DFT results

formula, symmetry, case, functional, remark, result
β-Si3N4, P63/m, "Ge on N's site, in its lowest form at each charge", r2SCAN, not checked against measurements, "lowest diagonal component of the elastic dipole tensor in its principal axes, for charge state +3 and a Fermi level at the valence band edge (positive if it swells the crystal) -8.7 eV; intermediate principal value of the elastic dipole tensor (positive = expansive) for charge state +3, Fermi level at the VBM 8.2 eV; largest principal elastic dipole component, q = +3, Fermi level referenced to and set at the VBM (positive sign for lattice dilation) 18.5 eV"
4H-SiC, -, "Au interstitial (Au_i), most stable geometry for each charge state", r2SCAN, not checked against measurements, "lowest diagonal component of the elastic dipole tensor in its principal axes, for charge state +1 and a Fermi level at the valence band edge (positive if it swells the crystal) 23.3 eV; intermediate principal value of the elastic dipole tensor (positive = expansive) for charge state +1, Fermi level at the VBM 26.9 eV; largest principal elastic dipole component, q = +1, Fermi level referenced to and set at the VBM (positive sign for lattice dilation) 27.3 eV"
baddeleyite-type HfO2, -, "Au interstitial (Au_i), most stable geometry for each charge state", DD-r2SCAN, a doubtful state; not checked against measurements, "lowest diagonal component of the elastic dipole tensor in its principal axes, for charge state -1 and a Fermi level at the valence band edge (positive if it swells the crystal) 10.1 eV; intermediate principal value of the elastic dipole tensor (positive = expansive) for charge state -1, Fermi level at the VBM 19.6 eV; largest principal elastic dipole component, q = -1, Fermi level referenced to and set at the VBM (positive sign for lattice dilation) 24.4 eV"
rhombohedral LaAlO3, R-3c, "Mg on Al's site, in its lowest form at each charge", HSEsol, "rough, as the host's stress is far from linear; the supercell may bias an open shell's anisotropy; not checked against measurements", "lowest diagonal component of the elastic dipole tensor in its principal axes, for charge state +1 and a Fermi level at the valence band edge (positive if it swells the crystal) 3.0 eV; intermediate principal value of the elastic dipole tensor (positive = expansive) for charge state +1, Fermi level at the VBM 11.0 eV; largest principal elastic dipole component, q = +1, Fermi level referenced to and set at the VBM (positive sign for lattice dilation) 17.5 eV"
wurtzite GaN, #186, "substitutional Li impurity at the Ga site neighboring a substitutional B impurity at the Ga site (Li_Ga–B_Ga), most stable geometry for each charge state", HSE06, not checked against measurements, "lowest diagonal component of the elastic dipole tensor in its principal axes, for charge state -1 and a Fermi level at the valence band edge (positive if it swells the crystal) -15.3 eV; intermediate principal value of the elastic dipole tensor (positive = expansive) for charge state -1, Fermi level at the VBM -12.7 eV; largest principal elastic dipole component, q = -1, Fermi level referenced to and set at the VBM (positive sign for lattice dilation) -11.0 eV"
α-MoSi2, -, substitutional Al impurity at the Mo site (Al_Mo), RPBE, not checked against measurements, "P_min, lowest principal value of the elastic dipole tensor Pij (P > 0 for expansion) 1.2 eV; median of the three elastic dipole tensor eigenvalues (positive when the crystal tends to expand) 6.2 eV; highest principal component of the elastic dipole tensor, P_max (positive for expansion of the host) 6.2 eV"
m-ZrO2, -, "substitutional S impurity at the O site (S_O), most stable geometry for each charge state", HSE06, not checked against measurements, "lowest diagonal component of the elastic dipole tensor in its principal axes, for charge state +2 and a Fermi level at the valence band edge (positive if it swells the crystal) 5.9 eV; intermediate principal value of the elastic dipole tensor (positive = expansive) for charge state +2, Fermi level at the VBM 11.0 eV; largest principal elastic dipole component, q = +2, Fermi level referenced to and set at the VBM (positive sign for lattice dilation) 17.7 eV"
diamond cubic Si, Fd-3m, "interstitial Ir, in its lowest form at each charge", DD-r2SCAN, -, lowest eigenvalue of the elastic dipole tensor in charge state 0 (positive for lattice expansion) 4.9 eV; intermediate eigenvalue of the elastic dipole tensor in charge state 0 (positive for lattice expansion) 6.3 eV; largest eigenvalue of the defect force-dipole tensor at charge 0 (positive when the defect expands the lattice) 10.7 eV
rock-salt MgO, -, "substitutional Cr impurity at the Mg site (Cr_Mg), most stable geometry for each charge state", HSE06, the supercell may bias an open shell's anisotropy; not checked against measurements, "lowest diagonal component of the elastic dipole tensor in its principal axes, for charge state +2 and a Fermi level at the valence band edge (positive if it swells the crystal) 0.6 eV; intermediate principal value of the elastic dipole tensor (positive = expansive) for charge state +2, Fermi level at the VBM 0.6 eV; largest principal elastic dipole component, q = +2, Fermi level referenced to and set at the VBM (positive sign for lattice dilation) 1.1 eV"
zinc-blende GaAs, #216, "As vacancy defect neighboring a substitutional P impurity at the As site (Vac_As–P_As), at the lowest point of the migration energy curve", HSE06, the same calculation in r2SCAN missed its lab check, "lowest diagonal component of the elastic dipole tensor in its principal axes, for charge state -1 and a Fermi level at the valence band edge (positive if it swells the crystal) -18.8 eV; intermediate principal value of the elastic dipole tensor (positive = expansive) for charge state -1, Fermi level at the VBM -18.7 eV; largest principal elastic dipole component, q = -1, Fermi level referenced to and set at the VBM (positive sign for lattice dilation) -4.1 eV"
wurtzite AlN, #186, "substitutional Cl impurity at the N site (Cl_N), most stable geometry for each charge state", r2SCAN, not checked against measurements, lowest eigenvalue of the elastic dipole tensor in charge state 0 (positive for lattice expansion) 12.2 eV; intermediate eigenvalue of the elastic dipole tensor in charge state 0 (positive for lattice expansion) 12.2 eV; largest eigenvalue of the defect force-dipole tensor at charge 0 (positive when the defect expands the lattice) 24.8 eV
β-Ga2O3, -, "substitutional Ge impurity at the Ga site (Ge_Ga), most stable geometry for each charge state", HSE06, not checked against measurements, "lowest diagonal component of the elastic dipole tensor in its principal axes, for charge state +1 and a Fermi level at the valence band edge (positive if it swells the crystal) -1.9 eV; intermediate principal value of the elastic dipole tensor (positive = expansive) for charge state +1, Fermi level at the VBM -0.9 eV; largest principal elastic dipole component, q = +1, Fermi level referenced to and set at the VBM (positive sign for lattice dilation) -0.2 eV"
α-Al2O3, #167, "H interstitial (H_i), most stable geometry for each charge state", r2SCAN, not checked against measurements, "lowest diagonal component of the elastic dipole tensor in its principal axes, for charge state -1 and a Fermi level at the valence band edge (positive if it swells the crystal) -6.5 eV; intermediate principal value of the elastic dipole tensor (positive = expansive) for charge state -1, Fermi level at the VBM 16.6 eV; largest principal elastic dipole component, q = -1, Fermi level referenced to and set at the VBM (positive sign for lattice dilation) 16.6 eV"
HfZrO4, Pc, "Al on Hf's site next to a vacancy of O, an ordered alloy, in its lowest form at each charge", DD-r2SCAN, not checked against measurements, "lowest diagonal component of the elastic dipole tensor in its principal axes, for charge state +1 and a Fermi level at the valence band edge (positive if it swells the crystal) -8.2 eV; intermediate principal value of the elastic dipole tensor (positive = expansive) for charge state +1, Fermi level at the VBM -0.2 eV; largest principal elastic dipole component, q = +1, Fermi level referenced to and set at the VBM (positive sign for lattice dilation) 5.8 eV"
cubic diamond (C), -, "H interstitial neighboring substitutional Al (H_i–Al_C), most stable geometry for each charge state", r2SCAN, the pair may not be bound, "lowest diagonal component of the elastic dipole tensor in its principal axes, for charge state -1 and a Fermi level at the valence band edge (positive if it swells the crystal) 30.9 eV; intermediate principal value of the elastic dipole tensor (positive = expansive) for charge state -1, Fermi level at the VBM 34.4 eV; largest principal elastic dipole component, q = -1, Fermi level referenced to and set at the VBM (positive sign for lattice dilation) 63.7 eV"
BN, #216, "H interstitial neighboring a substitutional C impurity at the N site (H_i–C_N), most stable geometry for each charge state", HSE06, the pair may not be bound; not checked against measurements, "lowest diagonal component of the elastic dipole tensor in its principal axes, for charge state -2 and a Fermi level at the valence band edge (positive if it swells the crystal) 15.7 eV; intermediate principal value of the elastic dipole tensor (positive = expansive) for charge state -2, Fermi level at the VBM 16.8 eV; largest principal elastic dipole component, q = -2, Fermi level referenced to and set at the VBM (positive sign for lattice dilation) 21.6 eV"
ZnGaInO4, #10, "native In interstitial (In_i), ordered cations, ground-state configuration in each charge state", DD-r2SCAN, not checked against measurements, "lowest diagonal component of the elastic dipole tensor in its principal axes, for charge state +3 and a Fermi level at the valence band edge (positive if it swells the crystal) 15.3 eV; intermediate principal value of the elastic dipole tensor (positive = expansive) for charge state +3, Fermi level at the VBM 25.8 eV; largest principal elastic dipole component, q = +3, Fermi level referenced to and set at the VBM (positive sign for lattice dilation) 50.7 eV"
Si2N2O, #36, "La interstitial (La_i), at the lowest point of the migration energy curve", PBEsol, not checked against measurements, "lowest diagonal component of the elastic dipole tensor in its principal axes, for charge state +3 and a Fermi level at the valence band edge (positive if it swells the crystal) -3.0 eV; intermediate principal value of the elastic dipole tensor (positive = expansive) for charge state +3, Fermi level at the VBM 1.3 eV; largest principal elastic dipole component, q = +3, Fermi level referenced to and set at the VBM (positive sign for lattice dilation) 9.8 eV"
cubic Y2O3, Ia-3, "interstitial As, in the lowest form on its migration path", PBEsol, a rival form or path lies close; not checked against measurements, "lowest diagonal component of the elastic dipole tensor in its principal axes, for charge state -1 and a Fermi level at the valence band edge (positive if it swells the crystal) 19.2 eV; intermediate principal value of the elastic dipole tensor (positive = expansive) for charge state -1, Fermi level at the VBM 21.2 eV; largest principal elastic dipole component, q = -1, Fermi level referenced to and set at the VBM (positive sign for lattice dilation) 27.8 eV"
alpha-quartz SiO2, P3221, "interstitial Pd, in the lowest form on its migration path", r2SCAN, a rival form or path lies close; not checked against measurements, lowest eigenvalue of the elastic dipole tensor in charge state 0 (positive for lattice expansion) 2.0 eV; intermediate eigenvalue of the elastic dipole tensor in charge state 0 (positive for lattice expansion) 3.4 eV; largest eigenvalue of the defect force-dipole tensor at charge 0 (positive when the defect expands the lattice) 6.9 eV
hexagonal La2O3, P-3m1, "Al on La's site next to a vacancy of La, in its lowest form at each charge", DD-r2SCAN, not checked against measurements, "lowest diagonal component of the elastic dipole tensor in its principal axes, for charge state -3 and a Fermi level at the valence band edge (positive if it swells the crystal) -9.5 eV; intermediate principal value of the elastic dipole tensor (positive = expansive) for charge state -3, Fermi level at the VBM -4.0 eV; largest principal elastic dipole component, q = -3, Fermi level referenced to and set at the VBM (positive sign for lattice dilation) 1.3 eV"
c-BAs, -, "B vacancy defect neighboring an As vacancy defect (Vac_B–Vac_As), most stable geometry for each charge state", DD-r2SCAN, not checked against measurements, "lowest diagonal component of the elastic dipole tensor in its principal axes, for charge state +1 and a Fermi level at the valence band edge (positive if it swells the crystal) -0.2 eV; intermediate principal value of the elastic dipole tensor (positive = expansive) for charge state +1, Fermi level at the VBM -0.2 eV; largest principal elastic dipole component, q = +1, Fermi level referenced to and set at the VBM (positive sign for lattice dilation) 3.7 eV"
zincite (ZnO), -, "C interstitial (C_i), at the lowest point of the migration energy curve", PBEsol, a rival form or path lies close; not checked against measurements, "lowest diagonal component of the elastic dipole tensor in its principal axes, for charge state +2 and a Fermi level at the valence band edge (positive if it swells the crystal) 15.6 eV; intermediate principal value of the elastic dipole tensor (positive = expansive) for charge state +2, Fermi level at the VBM 19.7 eV; largest principal elastic dipole component, q = +2, Fermi level referenced to and set at the VBM (positive sign for lattice dilation) 27.9 eV"
3C-GaP, -, "native P interstitial (P_i), most stable geometry for each charge state", HSE06, not checked against measurements, "lowest diagonal component of the elastic dipole tensor in its principal axes, for charge state -1 and a Fermi level at the valence band edge (positive if it swells the crystal) 7.7 eV; intermediate principal value of the elastic dipole tensor (positive = expansive) for charge state -1, Fermi level at the VBM 10.9 eV; largest principal elastic dipole component, q = -1, Fermi level referenced to and set at the VBM (positive sign for lattice dilation) 17.5 eV"